[DFT-r2SCAN] Hf₃Au [Pm-3n]: 450 nm reflectance = 61 %, 550 nm reflectance = 70 %, 633 nm reflectance = 68 %, 650 nm reflectance = 66 %
[r2SCAN+rVV10] Ba₆RhN₂I₃ [C2/m]: minimum barium–nitrogen bond distance d_min = 2.81 Å, minimum barium–rhodium bond distance d_min = 3.01 Å, minimum barium–iodine bond distance d_min = 3.54 Å
[r2SCAN+rVV10] C₁₂H₁₇N₃O₂ [P-1]: number of electrons in occupied 2p states per C atom = 2.7, occupied C 2p band centre relative to the VBM = -4.91 eV, number of electrons in occupied 1s states per H atom = 0.6, occupied H 1s band centre relative to the VBM = -5.49 eV, number of electrons in occupied 2p states per O atom = 4.7, occupied O 2p band centre relative to the VBM = -3.78 eV
[DFT-r2SCAN] ZrRu₅Ga₄ [P4/mmm]: minimum ruthenium–gallium bond distance d_min = 2.62 Å, minimum zirconium–ruthenium bond distance d_min = 2.74 Å